Al$_5$Co (space group #164) / PBEsol / elastic stiffness constant C$_{13}$ 63.56 GPa / elastic stiffness constant C$_{33}$ 182.6 GPa / elastic stiffness constant C$_{44}$ 42.96 GPa / largest local magnetic moment (spin contribution) 0.578 Bohr magnetons / ν$_{VRH}$ 0.292 / polycrystalline P-wave velocity 6.743 km/s
Zn$_4$BeS$_3$Te$_2$ (space group #160) / PBEsol / elastic stiffness constant C$_{13}$ 38.69 GPa / elastic stiffness constant C$_{33}$ 131.0 GPa / elastic stiffness constant C$_{44}$ 26.20 GPa / ν$_{VRH}$ 0.303 / polycrystalline P-wave velocity 4.665 km/s / polycrystalline shear wave velocity 2.482 km/s
ZrTiZnGa (space group I-4m2) / PBEsol / elastic stiffness constant C$_{13}$ 102.8 GPa / elastic stiffness constant C$_{33}$ 163.8 GPa / elastic stiffness constant C$_{44}$ 96.70 GPa / ν$_{VRH}$ 0.315 / polycrystalline P-wave velocity 5.219 km/s / polycrystalline shear wave velocity 2.710 km/s
Al$_4$Ga$_2$P$_3$Sb$_3$ (space group #115) / PBEsol / elastic stiffness constant C$_{13}$ 49.27 GPa / elastic stiffness constant C$_{33}$ 101.0 GPa / elastic stiffness constant C$_{44}$ 45.46 GPa / ν$_{VRH}$ 0.267 / H$_V$ (empirical estimate) 5.549 GPa
PbMnSc (space group #129) / r²SCAN / elastic stiffness constant C$_{13}$ 34.41 GPa / elastic stiffness constant C$_{33}$ 145.0 GPa / elastic stiffness constant C$_{44}$ 35.05 GPa / largest local magnetic moment (spin contribution) 4.151 Bohr magnetons / ν$_{VRH}$ 0.246 / polycrystalline P-wave velocity 4.097 km/s
Pd$_4$Fe (space group #87) / PBEsol / elastic stiffness constant C$_{13}$ 173.7 GPa / elastic stiffness constant C$_{33}$ 247.7 GPa / elastic stiffness constant C$_{44}$ 104.1 GPa / maximum phonon frequency at Γ (simulation cell) 217.5 cm⁻¹ / largest local magnetic moment (spin contribution) 3.301 Bohr magnetons / ν$_{VRH}$ 0.341
TlSe-type InKS$_2$ / PBEsol / elastic stiffness constant C$_{13}$ 8.11 GPa / elastic stiffness constant C$_{33}$ 96.89 GPa / elastic stiffness constant C$_{44}$ 10.16 GPa / ν$_{VRH}$ 0.256 / polycrystalline P-wave velocity 3.578 km/s / polycrystalline shear wave velocity 2.049 km/s
W$_2$NbTa (space group #123) / PBEsol / elastic stiffness constant C$_{13}$ 189.6 GPa / elastic stiffness constant C$_{33}$ 397.1 GPa / elastic stiffness constant C$_{44}$ 72.17 GPa / ν$_{VRH}$ 0.356 / polycrystalline P-wave velocity 4.764 km/s / polycrystalline shear wave velocity 2.250 km/s
VCr4Al (space group P4/mmm) / PBEsol / elastic stiffness constant C$_{13}$ 136.4 GPa / elastic stiffness constant C$_{33}$ 323.8 GPa / elastic stiffness constant C$_{44}$ 93.69 GPa / largest local magnetic moment (spin contribution) 0.918 Bohr magnetons / ν$_{VRH}$ 0.269 / polycrystalline P-wave velocity 6.995 km/s
CrTi$_3$N$_4$ (space group #166) / PBEsol / elastic stiffness constant C$_{13}$ 186.2 GPa / elastic stiffness constant C$_{33}$ 481.0 GPa / elastic stiffness constant C$_{44}$ 219.1 GPa / largest local magnetic moment (spin contribution) 1.939 Bohr magnetons / ν$_{VRH}$ 0.233 / polycrystalline P-wave velocity 9.799 km/s
SrTiSb2 (space group R-3m) / PBEsol / elastic stiffness constant C$_{13}$ 46.78 GPa / elastic stiffness constant C$_{33}$ 88.70 GPa / elastic stiffness constant C$_{44}$ 45.40 GPa / ν$_{VRH}$ 0.294 / polycrystalline P-wave velocity 4.009 km/s / polycrystalline shear wave velocity 2.165 km/s
Sc3In2Ga2N7 (space group R3m) / PBEsol / elastic stiffness constant C$_{13}$ 102.2 GPa / elastic stiffness constant C$_{33}$ 392.9 GPa / elastic stiffness constant C$_{44}$ 88.00 GPa / ν$_{VRH}$ 0.285
CaPb2Te3 (space group P-3m1) / PBEsol / elastic stiffness constant C$_{13}$ 33.90 GPa / elastic stiffness constant C$_{33}$ 63.82 GPa / elastic stiffness constant C$_{44}$ 39.17 GPa / ν$_{VRH}$ 0.261 / polycrystalline P-wave velocity 3.285 km/s / polycrystalline shear wave velocity 1.868 km/s
Zr2InAl (space group I4/mmm) / PBEsol / elastic stiffness constant C$_{13}$ 86.54 GPa / elastic stiffness constant C$_{33}$ 152.0 GPa / elastic stiffness constant C$_{44}$ 93.18 GPa / ν$_{VRH}$ 0.291 / polycrystalline P-wave velocity 5.144 km/s / polycrystalline shear wave velocity 2.793 km/s
Ni$_3$Pd$_2$Pt$_2$Fe$_3$ (space group #99) / PBEsol / elastic stiffness constant C$_{13}$ 184.7 GPa / elastic stiffness constant C$_{33}$ 287.2 GPa / elastic stiffness constant C$_{44}$ 120.5 GPa / largest local magnetic moment (spin contribution) 2.961 Bohr magnetons / ν$_{VRH}$ 0.321
Sr$_2$AsCl (space group #166) / LDA / elastic stiffness constant C$_{13}$ 25.83 GPa / elastic stiffness constant C$_{33}$ 44.00 GPa / elastic stiffness constant C$_{44}$ 26.35 GPa / ν$_{VRH}$ 0.248 / polycrystalline P-wave velocity 4.025 km/s / polycrystalline shear wave velocity 2.329 km/s
AgBS$_2$ (space group #161) / PBEsol / elastic stiffness constant C$_{13}$ 28.84 GPa / elastic stiffness constant C$_{33}$ 25.69 GPa / elastic stiffness constant C$_{44}$ 5.99 GPa / median photon energy hν for optical transitions 5.325 eV / ν$_{VRH}$ 0.376
Fe$_3$V$_2$Si (space group #194) / PBEsol / elastic stiffness constant C$_{13}$ 134.4 GPa / elastic stiffness constant C$_{33}$ 396.0 GPa / elastic stiffness constant C$_{44}$ 97.20 GPa / largest local magnetic moment (spin contribution) 1.418 Bohr magnetons / ν$_{VRH}$ 0.274 / polycrystalline P-wave velocity 7.422 km/s
Pb$_2$AcNaS$_4$ (space group #139) / PBEsol / elastic stiffness constant C$_{13}$ 18.05 GPa / elastic stiffness constant C$_{33}$ 105.2 GPa / elastic stiffness constant C$_{44}$ 15.48 GPa / ν$_{VRH}$ 0.283 / polycrystalline P-wave velocity 3.790 km/s / polycrystalline shear wave velocity 2.085 km/s
PtNi8 (space group I4/mmm) / PBEsol / elastic stiffness constant C$_{13}$ 189.0 GPa / elastic stiffness constant C$_{33}$ 319.5 GPa / elastic stiffness constant C$_{44}$ 143.9 GPa / largest local magnetic moment (spin contribution) 0.692 Bohr magnetons / ν$_{VRH}$ 0.305 / polycrystalline P-wave velocity 5.782 km/s
NiCs$_2$H$_4$ (space group #139) / PBEsol / elastic stiffness constant C$_{13}$ 10.15 GPa / elastic stiffness constant C$_{33}$ 27.88 GPa / elastic stiffness constant C$_{44}$ 5.97 GPa / ν$_{VRH}$ 0.323 / polycrystalline P-wave velocity 2.418 km/s / polycrystalline shear wave velocity 1.237 km/s
Ti$_2$Si$_5$C$_7$ (space group #160) / PBEsol / elastic stiffness constant C$_{13}$ 93.69 GPa / elastic stiffness constant C$_{33}$ 418.1 GPa / elastic stiffness constant C$_{44}$ 38.86 GPa / ν$_{VRH}$ 0.311
Zn$_2$CuTa (space group #99) / PBEsol / elastic stiffness constant C$_{13}$ 119.3 GPa / elastic stiffness constant C$_{33}$ 168.6 GPa / elastic stiffness constant C$_{44}$ 105.5 GPa / ν$_{VRH}$ 0.305 / polycrystalline P-wave velocity 4.562 km/s / polycrystalline shear wave velocity 2.416 km/s
SrCo2Sb2 (space group I4/mmm) / PBEsol / elastic stiffness constant C$_{13}$ 56.29 GPa / elastic stiffness constant C$_{33}$ 109.5 GPa / elastic stiffness constant C$_{44}$ 39.33 GPa / largest local magnetic moment (spin contribution) 0.776 Bohr magnetons / ν$_{VRH}$ 0.286 / polycrystalline P-wave velocity 4.245 km/s
Zr$_2$MgN (space group #160) / PBEsol / elastic stiffness constant C$_{13}$ 60.69 GPa / elastic stiffness constant C$_{33}$ 168.8 GPa / elastic stiffness constant C$_{44}$ 38.80 GPa / ν$_{VRH}$ 0.278 / polycrystalline P-wave velocity 5.710 km/s / polycrystalline shear wave velocity 3.166 km/s
Ni$_4$Pd$_3$Fe$_4$Mn$_3$ (space group #99) / r²SCAN / elastic stiffness constant C$_{13}$ 146.2 GPa / elastic stiffness constant C$_{33}$ 220.9 GPa / elastic stiffness constant C$_{44}$ 81.75 GPa / largest local magnetic moment (spin contribution) 4.132 Bohr magnetons / ν$_{VRH}$ 0.335
KHI$_2$ (space group #140) / LDA / elastic stiffness constant C$_{13}$ 10.17 GPa / elastic stiffness constant C$_{33}$ 17.31 GPa / elastic stiffness constant C$_{44}$ 3.65 GPa / ν$_{VRH}$ 0.319 / polycrystalline P-wave velocity 2.522 km/s / polycrystalline shear wave velocity 1.300 km/s
YAgCu (space group I4mm) / PBEsol / elastic stiffness constant C$_{13}$ 78.89 GPa / elastic stiffness constant C$_{33}$ 135.3 GPa / elastic stiffness constant C$_{44}$ 33.10 GPa / ν$_{VRH}$ 0.343 / polycrystalline P-wave velocity 4.144 km/s / polycrystalline shear wave velocity 2.026 km/s
ZnSnS$_2$ (space group #186) / rVV10 / elastic stiffness constant C$_{13}$ 20.34 GPa / elastic stiffness constant C$_{33}$ 63.92 GPa / elastic stiffness constant C$_{44}$ 10.12 GPa / ν$_{VRH}$ 0.324
Ba2BiI (space group R-3m) / PBEsol / elastic stiffness constant C$_{13}$ 15.47 GPa / elastic stiffness constant C$_{33}$ 25.23 GPa / elastic stiffness constant C$_{44}$ 15.71 GPa / ν$_{VRH}$ 0.263 / polycrystalline P-wave velocity 2.567 km/s / polycrystalline shear wave velocity 1.457 km/s
VMn2Al5 (space group I4/mmm) / PBEsol / elastic stiffness constant C$_{13}$ 91.12 GPa / elastic stiffness constant C$_{33}$ 209.3 GPa / elastic stiffness constant C$_{44}$ 112.0 GPa / largest local magnetic moment (spin contribution) 2.139 Bohr magnetons / ν$_{VRH}$ 0.226 / polycrystalline P-wave velocity 7.575 km/s
RaLi$_2$SiS$_4$ (space group #121) / PBEsol / elastic stiffness constant C$_{13}$ 29.60 GPa / elastic stiffness constant C$_{33}$ 60.34 GPa / elastic stiffness constant C$_{44}$ 18.27 GPa / ν$_{VRH}$ 0.297 / polycrystalline P-wave velocity 4.400 km/s / polycrystalline shear wave velocity 2.365 km/s